Computed values

Mn2Al3Si2 [Cm] was studied in SevenNet-0 (machine-learned potential), where its bulk elastic modulus equals 142 GPa.
SrBi2ZrO6 [R3, No. 146] was studied in DFT (PBEsol) (remark: doubtful: the cell is unstable against strain in DFT), where its bulk elastic modulus equals 93 GPa.
Cd2HgSSe2 [P3m1] was studied in DFT-LDA, where its bulk elastic modulus equals 59 GPa.
Within SOGGA11, Mg2Cd2S3Se [Pmmm] is found to have a bulk elastic modulus of 78 GPa.
Within PET-OMat-S (machine-learned potential), FePtMn3Ni3 [Pm] is found to have a bulk elastic modulus of 130 GPa.
Within MACE-MPA-0 (machine-learned potential), Zr5AgIn4 [P4/mmm] is found to have a bulk elastic modulus of 98 GPa.
Within DFT (PBEsol), chalcopyrite AgAlSe2 [I-42d] is found to have a bulk elastic modulus of 62 GPa.
Within SevenNet-0 (machine-learned potential), Pd8In [I4/mmm, No. 139] is found to have a bulk elastic modulus of 158 GPa.
Ta6TiC7 [R-3m, No. 166] was studied in DFT (PBEsol), where its bulk elastic modulus equals 331 GPa.
Within HSE06 hybrid DFT, LaY3Ni4O10 [Pm, No. 6] is found to have a bulk elastic modulus of 161 GPa.
TiNb2Ge2 [P4/mbm, No. 127] was studied in PET-OMAD-S (machine-learned potential), where its bulk elastic modulus equals 158 GPa.
Within r2SCAN meta-GGA, Co4PdNi [P3m1] is found to have a bulk elastic modulus of 208 GPa.
Within PET-OMat-S (machine-learned potential), ordered Hf1.5Zr0.5Fe2Cu [P1, No. 1] is found to have a bulk elastic modulus of 146 GPa.
Within SevenNet-0+D3(BJ) (machine-learned potential), ordered Sr0.5Ca0.5O2 [C2/m, No. 12] is found to have a bulk elastic modulus of 83 GPa.
Ti3GaC [C2/m, No. 12] was studied in DFT (PBEsol), where its bulk elastic modulus equals 148 GPa.
Within MACE-MPA-0 (machine-learned potential), Sr2PdCuAs2 [P-6m2, No. 187] is found to have a bulk elastic modulus of 60 GPa.
delafossite CuInO2 [R-3m, No. 166] was studied in AM05, where its bulk elastic modulus equals 126 GPa.
Within PET-OMat-S (machine-learned potential), Si8Ge5CSn2 [Pm] is found to have a bulk elastic modulus of 70 GPa.
Within PET-OMat-S (machine-learned potential), Hf4NiSi [P4/mcc, No. 124] is found to have a bulk elastic modulus of 129 GPa.
Within PET-OMAD-S (machine-learned potential), Ba2CaB2Se5S [P1, No. 1] is found to have a bulk elastic modulus of 36 GPa.
ordered RuPdSb0.25As0.75 [P-43m, No. 215] was studied in DFT (PBEsol), where its bulk elastic modulus equals 191 GPa.
Within SevenNet-0 (machine-learned potential), Co2ZnSi [Cmmm] is found to have a bulk elastic modulus of 230 GPa.
Within DFT (PBEsol), GaAlBP3 [P1, No. 1] is found to have a bulk elastic modulus of 104 GPa.
Cs2ThI6 [P-3m1] was studied in PET-MAD-S 1.6+D3(BJ) (machine-learned potential), where its bulk elastic modulus equals 11 GPa.